First-principles data

Within r²SCAN, Y3WN5 (space group Pnma) is found to have a ΔEf of -1.55 eV/atom.

CaNdNi6 (space group R3m) was studied in r²SCAN, where its ΔEf equals -0.21 eV/atom.

anhydrous carnotite (KUVO6) was studied in r²SCAN+rVV10, where its ΔEf equals -2.93 eV/atom.

Within r²SCAN, ScGaO2 (space group P21/c) is found to have a ΔEf of -2.78 eV/atom.

TaSiN3 (space group C2/c) was studied in r²SCAN, where its ΔEf equals -1.14 eV/atom.

Within r²SCAN+rVV10, MgSn3As2Br2 (space group P-3m1) is found to have a ΔEf of -0.59 eV/atom.

Within r²SCAN+U, Lu3Cu2FeO7 (space group P3m1) is found to have a ΔEf of -2.71 eV/atom.

Within r²SCAN+U, MnSbO4 (space group I41md) is found to have a ΔEf of -1.82 eV/atom.

Cu6Tc5O16 (space group C2) was studied in r²SCAN+U+rVV10, where its ΔEf equals -1.10 eV/atom.

Mg22Si25 (space group P-3) (no spin) was studied in r²SCAN, where its ΔEf equals 0.00 eV/atom.

Within r²SCAN+rVV10, tetragonal CoSe (space group P4/nmm) is found to have a ΔEf of -0.19 eV/atom. In the lab, CoSe (P63/mmc) shows a formation enthalpy of -14.6 kcal/mol, or -0.317 eV/atom (298 K).

Within r²SCAN, Sc2Ta3Ir5 (space group P4/mmm) is found to have a ΔEf of -0.76 eV/atom.

Sr2SnC3 (space group P21/m) was studied in r²SCAN+rVV10, where its ΔEf equals -0.35 eV/atom.

Within r²SCAN, zinc pyrovanadate (Zn2V2O7) (space group P-1) is found to have a ΔEf of -2.20 eV/atom.

Within r²SCAN, BaZrWN4 (space group R-3) is found to have a ΔEf of -1.22 eV/atom.

Within r²SCAN, CuGa3O6 (space group P2/m) is found to have a ΔEf of -1.67 eV/atom.

Within r²SCAN+rVV10, BeRh2SiS6 (space group P21/c) (no spin) is found to have a ΔEf of -0.70 eV/atom.

Fe3Ni3Sb4 (space group P-1) was studied in r²SCAN+rVV10, where its ΔEf equals 0.00 eV/atom.

Within r²SCAN, Cu3ZnO4 (space group P-1) is found to have a ΔEf of -0.93 eV/atom.

Within r²SCAN, Mn4BiAs2 (space group R-3m) is found to have a ΔEf of -0.28 eV/atom.

Cu2TaAl (space group Cm) was studied in r²SCAN, where its ΔEf equals -0.15 eV/atom.

Within r²SCAN, Ti2CN (space group R-3m) is found to have a ΔEf of -1.50 eV/atom.

Within r²SCAN, LiCaAs (space group P4/nmm) is found to have a ΔEf of -1.22 eV/atom.

Within r²SCAN+rVV10, GeSi2P4 (space group P-3m1) is found to have a ΔEf of 0.00 eV/atom.